Simulation summary

Boltzmann equation in r²SCAN+rVV10 predicts that MgCd₃Se₄ in P-43m, no. 215 has a coherence fraction κ_C/(κ_P + κ_C) at room temperature from r2SCAN BTE calculations of 3.39 %, a max/min LTC anisotropy at room temperature (DFT-r2SCAN + BTE) of 1.00, a vdW-corrected r2SCAN phonon thermal conductivity κ_ph in the direction of poorest heat conduction at room temperature of 4.73 W/(m K), an average frequency-normalised phonon linewidth at room temperature (Boltzmann transport, r2SCAN) of 1.88 % and a directionally averaged lattice thermal conductivity κ_L at room temperature from the r2SCAN phonon BTE of 4.73 W/(m K). Boltzmann equation in r²SCAN predicts that Ga₂SnTe in I-42d, no. 122 has a coherence fraction κ_C/(κ_P + κ_C) at room temperature from r2SCAN BTE calculations of 1.45 %, a max/min LTC anisotropy at room temperature (DFT-r2SCAN + BTE) of 1.12, a lattice thermal conductivity along the least conductive direction at room temperature (BTE, r2SCAN) of 8.18 W/(m K), an average frequency-normalised phonon linewidth at room temperature (Boltzmann transport, r2SCAN) of 1.14 %, a directionally averaged lattice thermal conductivity κ_L at room temperature from the r2SCAN phonon BTE of 8.85 W/(m K) and a direction-averaged κ_L (r2SCAN, 300 K, 20 nm grains) of 2.07 W/(m K). Boltzmann equation in r²SCAN gives KCuScTe₃ in Cmcm, no. 63 a coherence fraction κ_C/(κ_P + κ_C) at room temperature from r2SCAN BTE calculations of 10.21 % and an average frequency-normalised phonon linewidth at room temperature (Boltzmann transport, r2SCAN) of 3.42 %. Boltzmann equation in r²SCAN gives NaCuO in I4/mmm, no. 139 a coherence fraction κ_C/(κ_P + κ_C) at room temperature from r2SCAN BTE calculations of 4.70 %, a max/min LTC anisotropy at room temperature (DFT-r2SCAN + BTE) of 1.02, a lattice thermal conductivity along the least conductive direction at room temperature (BTE, r2SCAN) of 5.08 W/(m K), an average frequency-normalised phonon linewidth at room temperature (Boltzmann transport, r2SCAN) of 1.71 % and a directionally averaged lattice thermal conductivity κ_L at room temperature from the r2SCAN phonon BTE of 5.17 W/(m K). Boltzmann equation in r²SCAN predicts that X2-Sc2SiO5 in C2/c has a coherence fraction κ_C/(κ_P + κ_C) at room temperature from r2SCAN BTE calculations of 24.14 %, a max/min LTC anisotropy at room temperature (DFT-r2SCAN + BTE) of 1.22, a lattice thermal conductivity along the least conductive direction at room temperature (BTE, r2SCAN) of 3.29 W/(m K), an average frequency-normalised phonon linewidth at room temperature (Boltzmann transport, r2SCAN) of 2.72 % and a mean phonon thermal conductivity at room temperature calculated with the r2SCAN functional of 3.57 W/(m K). In experiments on it, the thermal conductivity is 7.5 W/(m K) (monoclinic C2/c, single crystal, 303 K, undoped). Boltzmann equation in r²SCAN gives LiGaSe2 in Pna21 a coherence fraction κ_C/(κ_P + κ_C) at room temperature from r2SCAN BTE calculations of 1.32 %, a max/min LTC anisotropy at room temperature (DFT-r2SCAN + BTE) of 1.20, a minimum over directions of the r2SCAN lattice thermal conductivity (LTC) at room temperature of 7.10 W/(m K), an average frequency-normalised phonon linewidth at room temperature (Boltzmann transport, r2SCAN) of 1.06 % and a directionally averaged lattice thermal conductivity κ_L at room temperature from the r2SCAN phonon BTE of 7.68 W/(m K). Boltzmann equation in r²SCAN+rVV10 predicts that P2Te3 in P21/c (remark: relaxed again to an a axis 6% longer than its try's) has a coherence fraction κ_C/(κ_P + κ_C) at room temperature from r2SCAN BTE calculations of 5.09 %, a max/min LTC anisotropy at room temperature (DFT-r2SCAN + BTE) of 4.25, a vdW-corrected r2SCAN phonon thermal conductivity κ_ph in the direction of poorest heat conduction at room temperature of 0.64 W/(m K), a mean phonon Γ/ω (r2SCAN+vdW, 300 K) of 1.2 % and a directionally averaged lattice thermal conductivity κ_L at room temperature from the r2SCAN phonon BTE of 1.57 W/(m K). Boltzmann equation in r²SCAN gives Zn₂SiO₄ in I-42d, no. 122 a coherence fraction κ_C/(κ_P + κ_C) at room temperature from r2SCAN BTE calculations of 2.49 %, a max/min LTC anisotropy at room temperature (DFT-r2SCAN + BTE) of 1.08, a lattice thermal conductivity along the least conductive direction at room temperature (BTE, r2SCAN) of 10.36 W/(m K), an average frequency-normalised phonon linewidth at room temperature (Boltzmann transport, r2SCAN) of 1.32 % and a mean phonon thermal conductivity at room temperature calculated with the r2SCAN functional of 10.64 W/(m K).